First-principles data

* P63/mmc ZrNi3(0001) on P6/mmm FeSn(0001): r2SCAN+rVV10 ideal work of separation 3.94 J/m², shortest nearest-neighbor distance across the interface 2.55 Å, Φ(ZrNi3) − Φ(FeSn) -0.07 eV
* cubic HfRu (100) on α-Po (100): r2SCAN+rVV10 ideal work of separation 2.69 J/m², shortest nearest-neighbor distance across the interface 3.14 Å, Φ(HfRu) − Φ(Po) -0.35 eV
* orthorhombic Ag3AsS4 (010)/trigonal SnSe2 (0001) interface: r2SCAN+rVV10 with HSE06 band edges valence band offset ΔEv (positive if lower in SnSe2) 0.61 eV, conduction band offset ΔEc (positive if lower in SnSe2) 0.93 eV
* Fm-3m HfO2(110), distorted by relaxation, on Fm-3m Cu(110): r2SCAN+rVV10 (remark: this method missed its lab check) bulk static dielectric constant of the film material along the film normal 31.9, bulk high-frequency dielectric constant of the film material along the film normal 4.93
* a-Al0.5Mg0.5O0.91N0.23 gate dielectric on 1L WS2: r2SCAN (remark: a learned potential made the glass; this method failed its lab check) density ρ of the insulating film 2.876 g cm⁻³, optical permittivity of the dielectric 3.073
* rhombohedral RbTmO2 (10-14)/hexagonal CdS (11-20) interface: r2SCAN+rVV10 with HSE06 band edges (remark: 4f levels left out) valence band offset ΔEv (positive if lower in CdS) 0.50 eV, conduction band offset ΔEc (positive if lower in CdS) 3.42 eV
* 1L WS2 on a V (110) electrode: r2SCAN+rVV10 unrelaxed separation energy per unit area 1.898 J/m², sheet-to-surface distance 2.103 Å, contact work function 4.942 eV, change in E_vac after adding the 2D layer -0.337 eV
* cubic ScSe (100) on orthorhombic ScSi (001): r2SCAN+rVV10 ideal work of separation 1.41 J/m², shortest nearest-neighbor distance across the interface 2.65 Å, Φ(ScSe) − Φ(ScSi) -0.71 eV
* ZnMgS (31.25% Zn)/AlAs interface on GaAs(110): HSE06 with spin–orbit coupling valence band offset ΔEv (positive if lower in AlAs) -1.854 eV, calculated energy gap of Zn0.3125Mg0.6875S 3.848 eV, calculated energy gap of AlAs 1.969 eV
* Mo2B contact on Ga2AsP (001): r2SCAN energy per unit interface area 1.07 J/m²
* La5Si3 contact on Si (100), with interfacial Pt: r2SCAN energy per unit interface area -0.34 J/m²
* F-43m CdS(110) on P-4m2 AlInAs2(100) [zincblende (110)], fit 3: r2SCAN+rVV10 with HSE06 band edges (remark: this method missed its lab check) valence band offset ΔEv (positive if lower in AlInAs2) -1.24 eV, conduction band offset ΔEc (positive if lower in AlInAs2) -0.53 eV
* C2/m Al2O3(100) on Fd-3m ZnGa2O4(100): r2SCAN+rVV10 with HSE06 band edges valence band offset ΔEv (positive if lower in ZnGa2O4) 2.28 eV, conduction band offset ΔEc (positive if lower in ZnGa2O4) 4.50 eV
* rhombohedral NiBr2 (0001) on trigonal Se (10-10): r2SCAN+rVV10 ideal work of separation 0.22 J/m², shortest nearest-neighbor distance across the interface 3.55 Å, interface dipole potential step ΔV 0.03 eV
* I41/amd TiO2(112) on P4/nmm ThOS(001): r2SCAN+rVV10 with HSE06 band edges valence band offset ΔEv (positive if lower in ThOS) -2.05 eV, conduction band offset ΔEc (positive if lower in ThOS) -0.31 eV
* trigonal NiTe2 (0001) on orthorhombic GeF2 (101): r2SCAN+rVV10 (remark: this method failed a lab check: work of separation) ideal work of separation 0.22 J/m²
* cubic ZnGa2O4 (100) on β-Mo2N (001): r2SCAN+rVV10 (remark: this method missed its lab check) bulk static dielectric constant of the film material along the film normal 10.5, bulk high-frequency dielectric constant of the film material along the film normal 3.87
* cubic TiIr3 (100) on orthorhombic CuSbS2 (001): r2SCAN+rVV10 (remark: this method failed a lab check: work of separation) ideal work of separation 2.95 J/m²
* MgAu on SiGe(001): r2SCAN energy per unit interface area 0.86 J/m²
* Pd5B2 contact on N-terminated diamond (111): r2SCAN with HSE06 band edges (remark: this method failed its lab check) ΦBn 0.66 eV, ΦBp 4.64 eV
* P6/mmm NbB2(11-20) on P21/c HfO2(10-1): r2SCAN+rVV10 shortest nearest-neighbor distance across the interface 1.93 Å, interface dipole potential step ΔV 0.60 eV
* KNb0.5Sb0.5O3/AgTaO3 interface on LSAT(001): a dielectric-dependent hybrid with spin–orbit coupling valence band offset ΔEv (positive if lower in AgTaO3) -1.328 eV, calculated energy gap of KNb0.5Sb0.5O3 5.194 eV, calculated energy gap of AgTaO3 3.065 eV
* c-BN (110) on tetragonal CuGaS2 (110): r2SCAN+rVV10 ideal work of separation 0.98 J/m², shortest nearest-neighbor distance across the interface 1.98 Å, interface dipole potential step ΔV 0.32 eV
* Sr-terminated SrVO3 (001) with a Sb (0001) overlayer: r2SCAN+rVV10 ideal work of separation 0.68 J/m², min(W_sep, 2γ_metal) 0.60 J/m², Young–Dupré contact angle 0 °